Simulation summary

At the r2SCAN+rVV10 level, the reaction [C6H5N]H* + MoF6 → [C6H5N]MoF5* + HF at a full inhibitor layer of aniline (bound by aniline → C6H6N* + ½ H2; 4.5 per nm²), less one molecule per cell, on TiN(100) (clean surface) (slab cell with a surface area of 1.78 nm²) (remark: not checked against measurements; the top may be a constrained point on the way into the layer) shows a transition-state energy (relative to the separated reactants) of -1.19 eV. According to r2SCAN+rVV10, Bi adatom on a free-standing 1T-SnS2 monolayer containing a single top-layer S vacancy (landing site when arriving from above) (remark: this method missed its lab check) has a height above the sheet's mid-plane of 2.14 Å. According to r2SCAN on HSE06 geometries, an aluminum vacancy in sapphire (Al2O3) (charge +2, spin 3/2, about C1 symmetry, nucleus: Al with 6 O at 1.82 to 1.99 Å, 1.94 Å from the atom with the most spin) (remark: a lower, rearranged state exists; the state is in doubt) has a quadrupole coupling eQVzz/h of ²⁷Al of 3.20 MHz and a net spin on the atom (in its Voronoi cell) of -0.006 electrons. According to HSE06 on r2SCAN geometries, an In atom (neighbours O at 2.10, 2.12, 2.12, 2.17 and 2.18 Å; nearest metal Ga at 3.26 Å; 2.5 Å from the defect) at interstitial H (charge +1; as a hydroxyl; nearest metals Ga at 2.4 Å, Ga at 2.5 Å, In at 2.5 Å, In at 2.6 Å and Zn at 3.3 Å) in amorphous InGaZnO4 (remark: such values missed their lab check, which had only other elements; a learned potential made the glass) has a quadrupole coupling C_Q of ¹¹⁵In of 279 MHz and a field-gradient asymmetry η of 0.07. According to HSE06-D3//r2SCAN+rVV10, HfCl4 adsorbed on F-terminated Si(111), with one F on each top Si atom (molecular adsorption, coverage 0.87 nm⁻²) (remark: not checked against measurements; an idealized termination; at best metastable, as a reacted form is lower in r2SCAN+rVV10) has an adsorption energy (negative if bound) of -0.46 eV. According to HSE06 ΔSCF on r2SCAN+rVV10 geometries, a surface O atom (bonded to H and Si, and to Ta of the adsorbate; level with the adsorbate-free surface's top heavy atom) beside the adsorbed product of the step O-TaCl4* + SiH4 → O-TaHCl3* + SiH3Cl (earlier: TaCl5 binds at O-H and loses Cl as HCl) on silanol-terminated SiO2 (α-cristobalite, (101) face) with 4.9 single ≡Si–OH sites per nm² (coverage 0.61 × 10¹⁴ cm⁻²) (remark: its lab check passed, but had no case like this; the product may have lower forms) has a core-level O 1s binding energy (from the vacuum level of the adsorbate-free surface, calibrated to one measured line) of 539.43 eV and a core-level O 1s binding-energy shift (relative to the substrate's own line) of 1.48 eV. At the HSE level, calcium substituting for gallium in beta-Ga2O3 (4i lattice site, nearest-neighbour shell of 6 O atoms, mean separation 2.00 Å) (remark: a lower state may be missing; the carriers may be the host's own; a charge may not be stable; a further charge may be stable; not checked against measurements) shows a highest stable charge of 1 e. At the LAK on r2SCAN geometries level, an O atom (bonded to 1 In and 2 Ga; to 2 In and 2 Ga without the defect; 3.18 Å from the defect) at interstitial H (charge +1; as a hydroxyl; nearest metals In at 2.5 Å, In at 2.6 Å, Ga at 2.6 Å, In at 2.6 Å and In at 2.7 Å) in amorphous oxide of In and Ga in the atomic ratio 2:1 (remark: such values missed their lab check; a learned potential made the glass; the sign means little, as η is near 1) shows a quadrupole coupling C_Q of ¹⁷O of -3.18 MHz. According to GGA-PBEsol, wurtzite AlN with Mg on 8.33% of the cation sites and Si on 8.33% of the cation sites (stress-free, one quasi-random Al40Mg4Si4N48 cell, single domain) (remark: the same calculation in r2SCAN+rVV10 missed its lab check) has a piezoelectric constant d33 of 6.4 pm/V, a piezoelectric constant d31 of -2.6 pm/V, a piezoelectric constant d15 of -3.2 pm/V and a piezoelectric constant d33,f of a clamped film (along c) of 4.70 pm/V. At the HSE level, interstitial gold in wurtzite GaN (P63mc) (remark: a lower state may be missing; spin-orbit coupling matters here, and is left out; less sure for a partly filled d or f shell; the host's gap may be too narrow; this method missed its lab check) shows a transition level above valence band (+1/0) of 3.18 eV and a transition level below conduction band (+1/0) of 0.03 eV. At the RPBE on rescaled r2SCAN geometries level, brittle cleavage parallel to the (101) crystallographic plane of Si2 Ti1 (Fddd) (C54, lattice parameters b < a < c, cleaved between adjacent Si planes spaced 1.03 Å apart) (remark: not checked against measurements) shows a relaxed work of separation (both faces together, in the 1×1 cell) of 3.52 J/m², a rigid work of separation (both faces together, unrelaxed) of 3.74 J/m² and a peak traction (in rigid separation, estimated at r2SCAN's peak opening) of 28.8 GPa. At the ωB97M-V//ωB97X-D3(BJ) level, the gas-phase dissociative ionization e⁻ + Ru(C6H6)(chd) → Ru(C6H6) + chd⁺ + 2 e⁻ (chd: 1,3-cyclohexadiene) (remark: not checked against measurements; the double hybrid and the other functionals disagree) shows a thermochemical threshold energy at 0 K of 11.31 eV.